{"compound": "amorphous Ga-Zn-O with Ga:Zn = 5:1", "system": "O atom (bonded to 3 Ga; 3.33 Å from the defect) at interstitial H (charge -1; as a hydroxyl; nearest metals Ga at 2.4 Å, Ga at 2.5 Å, Ga at 2.5 Å, Ga at 2.6 Å and Zn at 2.6 Å)", "method": "r2SCAN meta-GGA", "remark": "such values missed their lab check; a learned potential made the glass; metals trap two of the electrons; includes a lasting rearrangement of the glass", "¹⁷O quadrupolar coupling constant C_Q [MHz]": 5.15, "asymmetry parameter of the nuclear quadrupole interaction": 0.62}
{"compound": "amorphous In-Zn-O with In:Zn = 1:1", "system": "O atom (bonded to 4 Zn; 3.40 Å from the defect) at an O vacancy with one H 2.3 Å away (charge -1; as H on metal; the missing O was bonded to 1 In and 3 Zn; the metals nearest to the vacant site are In at 1.9 Å, Zn at 2.0 Å, Zn at 2.2 Å, Zn at 2.2 Å and In at 3.0 Å)", "method": "r2SCAN meta-GGA", "remark": "such values missed their lab check; a learned potential made the glass; it may ionize in a larger cell; metals trap two of the electrons, and in HSE06 such forms are almost never as stable as charge +1", "¹⁷O quadrupolar coupling constant C_Q [MHz]": 2.92, "asymmetry parameter of the nuclear quadrupole interaction": 0.19}
{"compound": "amorphous In-Ga-O with In:Ga = 2:1", "system": "O atom (bonded to 2 In and 1 Ga; 3.77 Å from the defect) at interstitial H (charge -1; as a hydroxyl; nearest metals Ga at 2.5 Å, In at 2.5 Å, In at 2.9 Å, In at 2.9 Å and Ga at 2.9 Å)", "method": "HSE06 on r2SCAN geometries", "remark": "such values missed their lab check; a learned potential made the glass; metals trap two of the electrons, and in HSE06 such forms are almost never as stable as charge +1; includes a lasting rearrangement of the glass", "¹⁷O quadrupolar coupling constant C_Q [MHz]": 5.22}
{"compound": "non-crystalline In–Ga–Zn oxide with [In]:[Ga]:[Zn] = 1:1:2", "system": "O atom (bonded to 1 In and 3 Zn; 3.35 Å from the defect) at an O vacancy with one H 2.4 Å away (charge -1; as H on metal; the missing O was bonded to 1 In, 1 Ga and 2 Zn; the metals nearest to the vacant site are Zn at 1.5 Å, Zn at 1.6 Å, In at 2.0 Å, Ga at 3.0 Å and Ga at 3.6 Å)", "method": "r2SCAN meta-GGA", "remark": "such values missed their lab check; a learned potential made the glass; it may ionize in a larger cell; metals trap two of the electrons, and in HSE06 such forms are almost never as stable as charge +1; includes a lasting rearrangement of the glass", "¹⁷O quadrupolar coupling constant C_Q [MHz]": 1.74, "asymmetry parameter of the nuclear quadrupole interaction": 0.78}
{"compound": "amorphous In-Zn oxide (In:Zn = 5:1)", "system": "O atom (bonded to 4 In at 2.10 to 2.54 Å), defect-free, quenched sample 4", "method": "HSE06 on r2SCAN geometries", "remark": "such values missed their lab check; a learned potential made the glass", "¹⁷O quadrupolar coupling constant C_Q [MHz]": -2.49}
{"compound": "non-crystalline In–Ga–Zn oxide with [In]:[Ga]:[Zn] = 3:2:1", "system": "O atom (bonded to 1 In and 2 Ga at 1.88 to 2.21 Å), defect-free, quenched sample 6", "method": "HSE06 on r2SCAN geometries", "remark": "such values missed their lab check; a learned potential made the glass", "¹⁷O quadrupolar coupling constant C_Q [MHz]": 5.39}
{"compound": "non-crystalline In–Ga–Zn oxide with [In]:[Ga]:[Zn] = 5:1:6", "system": "O atom (bonded to 2 In and 2 Zn; to 2 In and 1 Zn without the defect; 3.82 Å from the defect) at an O vacancy with one H 2.5 Å away (charge -1; as H on metal; the missing O was bonded to 2 In and 2 Zn; the metals nearest to the vacant site are In at 1.6 Å, In at 1.9 Å, In at 2.5 Å, Zn at 2.5 Å and Zn at 2.8 Å)", "method": "LAK on r2SCAN geometries", "remark": "such values missed their lab check; a learned potential made the glass; it may ionize in a larger cell; metals trap two of the electrons, and in HSE06 such forms are almost never as stable as charge +1; includes a lasting rearrangement of the glass", "¹⁷O quadrupolar coupling constant C_Q [MHz]": 2.03}
{"compound": "amorphous In-Ga oxide (In:Ga = 1:2)", "system": "O atom (bonded to 3 In and 1 Ga; 3.12 Å from the defect) at an O vacancy (charge +2; the missing O was bonded to 2 In and 1 Ga; nearest metals In at 1.6 Å, Ga at 2.6 Å, In at 2.6 Å, Ga at 3.1 Å and Ga at 3.6 Å)", "method": "r2SCAN meta-GGA", "remark": "such values missed their lab check; a learned potential made the glass; includes a lasting rearrangement of the glass", "¹⁷O quadrupolar coupling constant C_Q [MHz]": -2.67, "asymmetry parameter of the nuclear quadrupole interaction": 0.78}
{"compound": "amorphous In-Ga-Zn oxide (In:Ga:Zn = 2:1:2)", "system": "O atom (bonded to 1 In and 2 Ga; 3.32 Å from the defect) at an O vacancy (charge +2; the missing O was bonded to 2 In, 1 Ga and 1 Zn; nearest metals Ga at 1.6 Å, Zn at 1.9 Å, In at 2.5 Å, In at 2.7 Å and In at 3.3 Å)", "method": "r2SCAN meta-GGA", "remark": "such values missed their lab check; a learned potential made the glass; includes a lasting rearrangement of the glass", "¹⁷O quadrupolar coupling constant C_Q [MHz]": 5.62, "asymmetry parameter of the nuclear quadrupole interaction": 0.22}
{"compound": "amorphous Ga-Zn-O with Ga:Zn = 1:2", "system": "O atom (bonded to 4 Zn; 3.00 Å from the defect) at an O vacancy holding two H (charge +2; as one H on metal and a hydroxyl; the missing O was bonded to 4 Zn; nearest metals Zn at 1.8 Å, Zn at 1.9 Å, Zn at 2.1 Å, Zn at 2.4 Å and Zn at 3.4 Å)", "method": "LAK on r2SCAN geometries", "remark": "such values missed their lab check; a learned potential made the glass", "¹⁷O quadrupolar coupling constant C_Q [MHz]": -2.63}
{"compound": "amorphous In-Zn oxide (In:Zn = 2:1)", "system": "O atom (bonded to 4 In at 2.13 to 2.48 Å), defect-free, quenched sample 8", "method": "r2SCAN meta-GGA", "remark": "such values missed their lab check; a learned potential made the glass", "¹⁷O quadrupolar coupling constant C_Q [MHz]": 3.60, "asymmetry parameter of the nuclear quadrupole interaction": 0.46}
{"compound": "amorphous Ga-Zn-O with Ga:Zn = 1:5", "system": "O atom (bonded to 1 Ga and 3 Zn; 3.66 Å from the defect) at interstitial H (charge -1; as a hydroxyl; nearest metals Zn at 2.5 Å, Zn at 2.5 Å, Zn at 2.6 Å, Zn at 2.6 Å and Zn at 2.9 Å)", "method": "LAK on r2SCAN geometries", "remark": "such values missed their lab check; a learned potential made the glass; it may ionize in a larger cell; metals trap two of the electrons, and in HSE06 such forms are almost never as stable as charge +1; includes a lasting rearrangement of the glass", "¹⁷O quadrupolar coupling constant C_Q [MHz]": -2.21}
{"compound": "amorphous In-Ga-Zn oxide (In:Ga:Zn = 1:1:4)", "system": "O atom (bonded to 1 In and 3 Zn at 2.00 to 2.12 Å), defect-free, quenched sample 5", "method": "r2SCAN meta-GGA", "remark": "such values missed their lab check; a learned potential made the glass", "¹⁷O quadrupolar coupling constant C_Q [MHz]": 3.75, "asymmetry parameter of the nuclear quadrupole interaction": 0.23}
{"compound": "amorphous Ga-Zn-O with Ga:Zn = 2:1", "system": "O atom (bonded to 2 Ga and 1 Zn; 3.81 Å from the defect) at interstitial H (charge -1; as a hydroxyl; nearest metals Ga at 2.4 Å, Zn at 2.5 Å, Ga at 2.7 Å, Zn at 2.8 Å and Ga at 2.9 Å)", "method": "r2SCAN meta-GGA", "remark": "such values missed their lab check; a learned potential made the glass; metals trap two of the electrons; includes a lasting rearrangement of the glass", "¹⁷O quadrupolar coupling constant C_Q [MHz]": 4.76, "asymmetry parameter of the nuclear quadrupole interaction": 0.21}
{"compound": "amorphous In-Ga-Zn oxide (In:Ga:Zn = 1:4:1)", "system": "O atom (bonded to 1 In and 2 Ga; 3.83 Å from the defect) at interstitial H (charge -1; as H on metal; nearest metals In at 1.7 Å, Ga at 2.6 Å, In at 2.7 Å, Ga at 2.8 Å and Zn at 2.8 Å)", "method": "HSE06 on r2SCAN geometries", "remark": "such values missed their lab check; a learned potential made the glass; usually not the lowest form at this charge", "¹⁷O quadrupolar coupling constant C_Q [MHz]": 6.74}
{"compound": "non-crystalline In–Ga–Zn oxide with [In]:[Ga]:[Zn] = 4:1:1", "system": "O atom (bonded to 3 In and 1 Zn at 2.10 to 2.23 Å), defect-free, quenched sample 5", "method": "r2SCAN meta-GGA", "remark": "such values missed their lab check; a learned potential made the glass", "¹⁷O quadrupolar coupling constant C_Q [MHz]": -2.72, "asymmetry parameter of the nuclear quadrupole interaction": 0.23}
{"compound": "non-crystalline In–Ga–Zn oxide with [In]:[Ga]:[Zn] = 1:3:6", "system": "O atom (bonded to 1 Ga and 3 Zn at 1.92 to 2.08 Å), defect-free, quenched sample 5", "method": "HSE06 on r2SCAN geometries", "remark": "such values missed their lab check; a learned potential made the glass", "¹⁷O quadrupolar coupling constant C_Q [MHz]": 2.56}
{"compound": "non-crystalline In–Ga–Zn oxide with [In]:[Ga]:[Zn] = 2:1:3", "system": "O atom (bonded to 1 In and 4 Zn; 2.88 Å from the defect) at interstitial H (charge +1; as a hydroxyl; nearest metals In at 2.5 Å, In at 2.6 Å, Ga at 2.6 Å, Zn at 2.7 Å and In at 2.7 Å)", "method": "LAK on r2SCAN geometries", "remark": "such values missed their lab check; a learned potential made the glass", "¹⁷O quadrupolar coupling constant C_Q [MHz]": -1.41}
{"compound": "amorphous Ga-Zn-O with Ga:Zn = 1:1", "system": "O atom (bonded to 2 Ga and 2 Zn; 2.76 Å from the defect) at an O vacancy (charge +2; the missing O was bonded to 2 Ga and 1 Zn; nearest metals Ga at 1.7 Å, Ga at 2.0 Å, Zn at 2.3 Å, Ga at 2.6 Å and Ga at 2.7 Å)", "method": "HSE06 on r2SCAN geometries", "remark": "such values missed their lab check; a learned potential made the glass", "¹⁷O quadrupolar coupling constant C_Q [MHz]": 2.33}
{"compound": "non-crystalline In–Ga–Zn oxide with [In]:[Ga]:[Zn] = 2:3:1", "system": "O atom (bonded to 1 In and 2 Ga at 1.87 to 2.14 Å), defect-free, quenched sample 8", "method": "r2SCAN meta-GGA", "remark": "such values missed their lab check; a learned potential made the glass", "¹⁷O quadrupolar coupling constant C_Q [MHz]": 5.58, "asymmetry parameter of the nuclear quadrupole interaction": 0.19}
{"compound": "non-crystalline In–Ga–Zn oxide with [In]:[Ga]:[Zn] = 10:1:1", "system": "O atom (bonded to 3 In; 1.79 Å from the defect) at interstitial H (charge +1; as a hydroxyl; nearest metals Zn at 2.5 Å, In at 2.8 Å, In at 2.9 Å, In at 2.9 Å and In at 3.0 Å)", "method": "LAK on r2SCAN geometries", "remark": "such values missed their lab check; a learned potential made the glass", "¹⁷O quadrupolar coupling constant C_Q [MHz]": -3.99}
{"compound": "amorphous In-Ga oxide (In:Ga = 3:1)", "system": "O atom (bonded to 3 In and 1 Ga; 2.71 Å from the defect) at an O vacancy holding two H (charge 0; as two H on metals; the missing O was bonded to 3 In and 1 Ga; nearest metals In at 2.1 Å, Ga at 2.2 Å, In at 2.3 Å, In at 2.4 Å and In at 3.3 Å)", "method": "r2SCAN meta-GGA", "remark": "such values missed their lab check; a learned potential made the glass", "¹⁷O quadrupolar coupling constant C_Q [MHz]": 1.82, "asymmetry parameter of the nuclear quadrupole interaction": 0.06}
{"compound": "non-crystalline In–Ga–Zn oxide with [In]:[Ga]:[Zn] = 1:2:1", "system": "O atom (bonded to 1 In and 3 Zn; 3.22 Å from the defect) at an O vacancy holding one H (charge -1; as H on metal; the missing O was bonded to 2 In, 1 Ga and 1 Zn; nearest metals Zn at 1.9 Å, In at 2.3 Å, In at 2.3 Å, Ga at 2.5 Å and In at 3.4 Å)", "method": "HSE06 on r2SCAN geometries", "remark": "such values missed their lab check; a learned potential made the glass; it may ionize in a larger cell; metals trap two of the electrons, and in HSE06 such forms are almost never as stable as charge +1", "¹⁷O quadrupolar coupling constant C_Q [MHz]": -2.31}
{"compound": "amorphous In-Ga-O with In:Ga = 1:5", "system": "O atom (bonded to 1 In and 2 Ga; 3.45 Å from the defect) at an O vacancy holding one H (charge -1; as H on metal; the missing O was bonded to 1 In and 2 Ga; nearest metals Ga at 1.3 Å, Ga at 2.0 Å, In at 2.2 Å, Ga at 3.5 Å and Ga at 3.6 Å)", "method": "LAK on r2SCAN geometries", "remark": "such values missed their lab check; a learned potential made the glass; metals trap two of the electrons, and in HSE06 such forms are almost never as stable as charge +1", "¹⁷O quadrupolar coupling constant C_Q [MHz]": 4.27}